First-principles data

[r2SCAN] Mg3AlB6O (R3m), spin-orbit: if heavy: 300 K resistivity of 8-nm-wide square nanowires from r2SCAN, corrected for spin-orbit interaction where applicable = 14.6 uOhm cm
[r2SCAN] Li2ScAg11B4 (P-3m1), spin-orbit: if heavy: 300 K resistivity of 8-nm-wide square nanowires from r2SCAN, corrected for spin-orbit interaction where applicable = 8.1 uOhm cm
[r2SCAN] LaNi5Ge2 (#71): 300 K resistivity of 8-nm-wide square nanowires from r2SCAN, corrected for spin-orbit interaction where applicable = 53.0 uOhm cm, electron Drude lifetime τ_D at T = 300 K from r2SCAN, with spin–orbit correction if any = 13.5 fs, ρ_ph(77 K) from Ziman's formula (r2SCAN, with any SOC correction) = 7.70 uOhm cm, plasma frequency (r2SCAN, with any SOC correction) = 2.95 eV, r2SCAN phonon-limited temperature coefficient of resistivity α at 300 K with any correction for spin-orbit coupling = 0.353 % per K, ρ_max/ρ_min over directions (r2SCAN, SOC-corrected where applicable) = 1.57
[r2SCAN] ScBeSi (#194), spin-orbit: if heavy: 300 K resistivity of 8-nm-wide square nanowires from r2SCAN, corrected for spin-orbit interaction where applicable = 25.5 uOhm cm, phonon-limited resistivity–density product at 300 K = 43.0 μΩ cm g/cm³